Calculated properties

pristine W(110), Si2Cl6 adsorbed on a full inhibitor layer of (dimethylamino)trimethylsilane (bound by SiMe3(NMe2) → SiC5H14N* + ½ H2; 2.0 per nm²), supercell area of 1.48 nm² / r2SCAN+rVV10 (remark: it binds more strongly between the inhibitors) / nearest-neighbor distance from the molecule's Cl to inhibitor H 2.86 Å / height of the precursor Si atom above the topmost heavy atom of the undisturbed layer 2.2 Å / net Bader charge of the adsorbed molecule -0.01 e
pristine Ru(0001), MoCl5 adsorbed on a full inhibitor layer of butanethiol (bound by BuSH → C4H9S* + ½ H2; 5.7 per nm²), less one molecule per cell,, supercell area of 1.57 nm² / r2SCAN+rVV10 (remark: it binds more strongly between the inhibitors; the adsorbed precursor is ionized, so this holds only at about one per cell) / nearest-neighbor distance from the molecule's Cl to inhibitor H 2.55 Å / height of the precursor Mo atom above the topmost heavy atom of the undisturbed layer 0.3 Å / net Bader charge of the adsorbed molecule -0.87 e
amorphous Si3N4 with 4.3 NH2 and 4.3 NH per nm², MoCl5 adsorbed on a full inhibitor layer of butanoic acid (bound by nPrCOOH + NH2* → C4H7O2* + NH3; 4.3 per nm²), 1.16 nm² cell / r2SCAN+rVV10 (remark: its electronic state is in doubt; one patch of a glass that a learned potential made; the slab has a lower form) / nearest-neighbor distance from the molecule's Cl to inhibitor H 2.80 Å / height of the precursor Mo atom above the topmost heavy atom of the undisturbed layer 0.8 Å / net Bader charge of the adsorbed molecule -0.21 e
amorphous WO3 surface bearing 4.1 OH groups per square nanometer, a model of the native oxide on W metal, MoCl5 adsorbed on a full inhibitor layer of bis(dimethylamino)dimethylsilane (bound by SiMe2(NMe2)2 + 2 H* → SiC4H13N* + C2H7N; 2.0 per nm²), less one molecule per cell,, supercell area of 1.46 nm² / r2SCAN+rVV10 (remark: one patch of a glass that a learned potential made) / nearest-neighbor distance from the molecule's Cl to inhibitor H 2.57 Å / closest approach of the molecule's Cl to any surface W atom 2.87 Å / closest approach of the molecule's Mo to any surface O atom 1.83 Å / height of the precursor Mo atom above the topmost heavy atom of the undisturbed layer -0.8 Å / net Bader charge of the adsorbed molecule -0.44 e
amorphous TiO2 film surface with an areal OH density of 4.1/nm², MoCl5 adsorbed on a full inhibitor layer of (dimethylamino)trimethylsilane (bound by SiMe3(NMe2) + H* → SiC3H9* + C2H7N; 3.4 per nm²), supercell area of 1.46 nm² / r2SCAN+rVV10 (remark: one patch of a glass that a learned potential made) / nearest-neighbor distance from the molecule's Cl to inhibitor H 2.85 Å / height of the precursor Mo atom above the topmost heavy atom of the undisturbed layer 1.0 Å / net Bader charge of the adsorbed molecule -0.01 e
amorphous Al2O3 with 7.2 OH per nm², MoOCl4 adsorbed on a full inhibitor layer of acetylacetone (enol) (bound by Hacac + OH* → C5H7O2* + H2O; 3.6 per nm²), less one molecule per cell,, 1.11 nm² cell / r2SCAN+rVV10 (remark: a better pose may have been missed; one patch of a glass that a learned potential made; the slab has a lower form) / nearest-neighbor distance from the molecule's Cl to inhibitor H 2.65 Å / height of the precursor Mo atom above the topmost heavy atom of the undisturbed layer 0.4 Å / net Bader charge of the adsorbed molecule -0.40 e
amorphous Ta2O5 with 4.7 OH per nm², MoCl5 adsorbed on a full inhibitor layer of ethanol (bound by EtOH + OH* → C2H5O* + H2O; 4.7 per nm²), 1.27 nm² cell / r2SCAN+rVV10 (remark: it binds more strongly between the inhibitors; one patch of a glass that a learned potential made; the slab has a lower form) / nearest-neighbor distance from the molecule's Cl to inhibitor H 2.66 Å / height of the precursor Mo atom above the topmost heavy atom of the undisturbed layer 1.5 Å / net Bader charge of the adsorbed molecule -0.09 e